Computed values

r²SCAN+rVV10 predicts that a C atom (in C2H5Zn; bonded to 2 H, C and Zn) of the adsorbed product of the step O-H* + ZnEt2 → O-ZnEt* + C2H6 on Si0.5Ge0.5(100) surface with OH bound to the Si atom and H to the Ge atom of each dimer, on alternating sides of the row (adsorbate coverage of 0.82 per nm²) (remark: one random arrangement of the alloy; the product may have lower forms) has a r(C-H) of 1.09 angstrom, a d_C-C of 1.53 angstrom, a r(C-Zn) of 1.91 angstrom and a perpendicular height above the outermost heavy atom of the adsorbate-free substrate of 2.0 angstrom. r²SCAN+rVV10 gives a C atom (in C8H18HfO2; bonded to 3 H and C; one of 6 alike) of the adsorbed product of the step O-H* + O-Hf(OtBu)3* → (O)2Hf(OtBu)2* + tBuOH (earlier: Hf(OtBu)4 binds at O-H and loses OtBu as tBuOH) on hydroxylated monoclinic HfO2(-111), with 2.3 terminal OH and 2.3 bridging OH per nm² (coverage 0.76 per nm²) (remark: the product may have lower forms) a r(C-H) of 1.09 angstrom, a d_C-C of 1.53 angstrom and a perpendicular height above the outermost heavy atom of the adsorbate-free substrate of 2.8 angstrom. r²SCAN+rVV10 predicts that a C atom (in C4H12NSi; bonded to 3 H and C; one of 2 alike) of the adsorbed product of the step Ge-H* + SiH2(NEt2)2 → Ge-SiH2(NEt2)* + HNEt2 on Ge(100)-(2×1) with two H atoms per dimer, one at each end (adsorbate coverage of 0.78 per nm²) (remark: the product may have lower forms) has a r(C-H) of 1.09 angstrom, a d_C-C of 1.52 angstrom and a perpendicular height above the outermost heavy atom of the adsorbate-free substrate of 4.0 angstrom. r²SCAN+rVV10 predicts that a C atom (in C2H3Cl2HfO2; bonded to 3 H and C) of the adsorbed product of the step O-HfCl3* + AcOH → O-HfCl2(OAc)* + HCl (earlier: HfCl4 binds at O-H and loses Cl as HCl) on α-cristobalite SiO2(101) surface with 4.9 single silanol groups per nm² (adsorbate coverage of 0.61 per nm²) (remark: the product may have lower forms) has a r(C-H) of 1.09 angstrom, a d_C-C of 1.48 angstrom and a perpendicular height above the outermost heavy atom of the adsorbate-free substrate of 2.2 angstrom. r²SCAN+rVV10 predicts that a C atom (in C2H5Al; bonded to 2 H, C and Al) of reacted AlEt3 (split into C2H5Al (on Pt) and 2 × C2H5 (on Pt)) on adsorbate-free Pt(111) (adsorbate coverage of 0.94 per nm²) (remark: other products may be lower) has a r(C-H) of 1.09 angstrom, a d_C-C of 1.54 angstrom, a r(C-Al) of 1.96 angstrom and a perpendicular height above the outermost heavy atom of the adsorbate-free substrate of 3.8 angstrom. r²SCAN+rVV10 predicts that a C atom (bonded to H, N and C, and to Ta of the surface; C-N 1.40 Å, C-C 1.43 Å, C-surface Ta 2.27 Å) of intact adsorbed pyridine on adsorbate-free Ta(110) (adsorbate coverage of 0.81 per nm²) has a r(C-H) of 1.09 angstrom and a perpendicular height above the outermost heavy atom of the adsorbate-free substrate of 2.1 angstrom. r²SCAN+rVV10 predicts that a C atom (in C2H3O2; bonded to 3 H and C) of reacted acetic acid (split into C2H3O2 (on Zn) and H (on O)) on hydroxylated wurtzite ZnO(10-10), with 3.0 terminal OH, 3.0 bridging OH and 3.0 H2O per nm² (coverage 0.75 per nm²) (remark: other products may be lower) has a r(C-H) of 1.09 angstrom, a d_C-C of 1.51 angstrom and a perpendicular height above the outermost heavy atom of the adsorbate-free substrate of 2.1 angstrom. r²SCAN+rVV10 gives a C atom (in C4H10Al; bonded to 2 H, C and Al; one of 2 alike) of the adsorbed product of the step O-H* + AlEt3 → O-AlEt2* + C2H6 on surface-hydroxylated m-ZrO2(001) (7.5 OH_br/nm²) (adsorbate coverage of 0.93 per nm²) (remark: the product may have lower forms) a r(C-H) of 1.10 angstrom, a d_C-C of 1.54 angstrom, a r(C-Al) of 1.98 angstrom and a perpendicular height above the outermost heavy atom of the adsorbate-free substrate of 2.4 angstrom.